First-principles data

HfTi2SiO8 (#35) by DFT (PBEsol) -> calculated E_g 1.7 eV
In2AsSb (P-4m2) by DFT (PBEsol) -> volume per atom 31 A^3/atom
In5As2P2Sb (P1) by r2SCAN meta-GGA -> volume per atom 29 A^3/atom
Y2ScAg(110) slab (#123), film thickness 7.4 Å by HSE06 hybrid DFT -> work function Φ 2.9 eV
Mn4FeNi5(101) slab (#123), film thickness 10.7 Å by DFT (PBEsol) -> calculated E_g 0.0 eV
Si13C (#44), neutral missing silicon atom (site 4 of 7), 28-atom supercell by r2SCAN+rVV10 (remark: doubtful: the moment doesn't fit the electron count, so bands are partly filled on this k-mesh) -> net spin magnetic moment per cell 0.997 Bohr magnetons, highest spin magnetic moment among all atomic sites 0.154 Bohr magnetons
Y5PtZn4 (#123) by DFT-LDA -> electronic density of states near the Fermi level (within about 0.2 eV) 0.873 states/eV per atom
CaMnIrO4 (#10) by rSCAN -> net magnetization 0.6 μ_B/atom
Cs2Ni3Te4 (#69) by r2SCAN meta-GGA -> average electron effective mass 0.79 m_e
KLiTe (#129) by HSE06 hybrid DFT -> G_H 12.68 GPa, modulus of elasticity (Hill average) 31.57 GPa, elastic stiffness constant C11 41.69 GPa, elastic stiffness constant C12 8.24 GPa, elastic stiffness constant C13 13.81 GPa, elastic stiffness constant C33 31.13 GPa
ordered In0.125Al0.875P0.75As0.25 (#8), neutral indium-on-aluminum antisite (site 2 of 7), relative to the pure elements, supercell of 32 atoms by LAK (remark: doubtful: it includes the strain energy of another functional's geometry) -> E_f 0.8 eV
In2SnTeO8(010) slab (#65), film thickness 3.5 Å by HSE06 hybrid DFT -> VBM depth below vacuum 7.5 eV
Au14AgAl (#123), neutral aluminum-on-gold antisite (site 3 of 5), 32-atom supercell by r2SCAN meta-GGA -> electronic density of states near the Fermi level (within about 0.4 eV) 0.295 states/eV per atom
Ru5AuGa6 (Immm), (001) surface, 6.4 Å film by HSE06 hybrid DFT -> work function Φ 4.8 eV
CoNi3GeSi3 (Pmm2), Ag substituting for Ni (10-fold site), 1 in 12 by r2SCAN+rVV10 -> electronic density of states near the Fermi level (within about 0.4 eV) 0.199 states/eV per atom
ScAgZn2(110) slab (#216), film thickness 11.3 Å by DFT (PBEsol) -> surface energy σ 1.3 J m⁻²
KZnP (P63/mmc) by MACE-MPA-0 (machine-learned potential) -> formation energy from the elements -0.5 eV atom⁻¹
ThPtAl (#157), neutral missing platinum atom (6-fold site), 54-atom supercell by r2SCAN+SOC -> electronic density of states near the Fermi level (within about 0.4 eV) 0.506 states/eV per atom
Mg6Pt2Ag (P-3m1), (10-10) surface, 8.0 Å film by r2SCAN meta-GGA (remark: doubtful) -> electronic density of states near the Fermi level (within about 0.2 eV) 0.352 states/eV per atom
HfSn4S9Se (#8), atomically thin sheet, 1 layer thick by HSE06+D3(BJ) -> CBM depth below vacuum 5.4 eV
Pb3SnSe4, (110) film, about 12 Å thick ({100} on the underlying cubic axes), with Zn for the outermost Sn by r2SCAN meta-GGA -> VBM depth below vacuum 4.2 eV
Ag2S (Cmcm), Pt substituting for Ag (6-fold site), 1 in 16 by r2SCAN meta-GGA -> energy of substitution 0.8 eV
Pd5Ni (#155) by MEAM (force field) -> volume per atom 14 A^3/atom
Mg2Cd4S3Se3 (#10), neutral fluorine interstitial, 24-atom supercell by r2SCAN meta-GGA -> displacement d_max of the most displaced host atom 0.810 angstrom
Ba2BiSbO6 (#148) by HSEsol -> calculated largest energy gap near the Fermi level 2.788 eV, calculated energy gap between occupied and unoccupied states 2.788 eV
MgGeAs2 (I-42d) by HSE12s -> calculated largest energy gap near the Fermi level 1.583 eV, calculated energy gap between occupied and unoccupied states 1.583 eV
YAgSnPbS4 (#10) by HSE06 hybrid DFT -> calculated E_g 1.3 eV
Nb7AlB6 (P-1), far pair by HSE06 hybrid DFT (remark: doubtful: it includes the strain energy of another functional's geometry) -> pair interaction energy (negative = attractive) -0.302 eV
ordered Hg0.5Cd0.5S0.5Te0.5 (#160), neutral missing tellurium atom, 28-atom supercell by HSE06 hybrid DFT -> calculated largest energy gap near the Fermi level 1.669 eV, calculated energy gap between occupied and unoccupied states 1.669 eV
ordered RbKCdSn0.5Si0.5 (#38) by SCAN -> volume per atom 37 A^3/atom
HfPt3Se8 (P-3m1), neutral Pt vacancy (site 2 of 2), 36-atom cell, from the pure elements by DFT-LDA (remark: doubtful: it includes the strain energy of another functional's geometry) -> E_f 2.8 eV
Ni2AgAl3 (P3m1), (11-20) surface, 5.6 Å film by r2SCAN meta-GGA -> work function Φ 4.3 eV